Within DFT-r2SCAN, Zr2CoGa2 [C2/m] is found to have a plasma frequency of 1.93 eV, a rms Fermi velocity of 2.02 ×10⁵ m/s, a resistivity times mean free path of 29.8 ×10⁻¹⁶ Ω m², a lowest plasma frequency of 1.56 eV, a highest plasma frequency of 2.39 eV and a resistivity times mean free path along best axis of 20.5 ×10⁻¹⁶ Ω m². Within DFT-r2SCAN, Ca2RhZn3 [No. 166] is found to have a plasma frequency of 4.42 eV, a rms Fermi velocity of 5.00 ×10⁵ m/s, a resistivity times mean free path of 13.5 ×10⁻¹⁶ Ω m², a lowest plasma frequency of 3.52 eV, a highest plasma frequency of 4.81 eV and a resistivity times mean free path along best axis of 11.7 ×10⁻¹⁶ Ω m². Within DFT-r2SCAN, MgCu4As2 [No. 136] is found to have a plasma frequency of 3.20 eV, a rms Fermi velocity of 6.02 ×10⁵ m/s, a resistivity times mean free path of 30.3 ×10⁻¹⁶ Ω m², a lowest plasma frequency of 2.56 eV, a highest plasma frequency of 4.20 eV and a resistivity times mean free path along best axis of 17.8 ×10⁻¹⁶ Ω m². Within DFT-r2SCAN, Ni4Ag2Si7 [No. 12] is found to have a plasma frequency of 3.99 eV, a rms Fermi velocity of 7.79 ×10⁵ m/s, a resistivity times mean free path of 25.5 ×10⁻¹⁶ Ω m², a lowest plasma frequency of 2.51 eV, a highest plasma frequency of 5.65 eV and a resistivity times mean free path along best axis of 13.0 ×10⁻¹⁶ Ω m². Within DFT-r2SCAN, Fe2Ga3 [P-3m1] is found to have a plasma frequency of 3.82 eV, a rms Fermi velocity of 5.28 ×10⁵ m/s, a resistivity times mean free path of 18.2 ×10⁻¹⁶ Ω m², a lowest plasma frequency of 3.45 eV, a highest plasma frequency of 3.99 eV and a resistivity times mean free path along best axis of 16.3 ×10⁻¹⁶ Ω m². Sc3AgO [Pm-3m] was studied in DFT-r2SCAN, where its plasma frequency equals 1.80 eV, its rms Fermi velocity equals 1.70 ×10⁵ m/s and its resistivity times mean free path equals 29.9 ×10⁻¹⁶ Ω m². Within DFT-r2SCAN, SrCa4InAl5 [No. 187] is found to have a plasma frequency of 2.69 eV, a rms Fermi velocity of 3.80 ×10⁵ m/s, a resistivity times mean free path of 28.0 ×10⁻¹⁶ Ω m², a lowest plasma frequency of 2.63 eV, a highest plasma frequency of 2.81 eV and a resistivity times mean free path along best axis of 27.7 ×10⁻¹⁶ Ω m². antiperovskite Sm3AlC was studied in DFT-r2SCAN, where its plasma frequency equals 1.28 eV, its rms Fermi velocity equals 2.56 ×10⁵ m/s and its resistivity times mean free path equals 81.3 ×10⁻¹⁶ Ω m².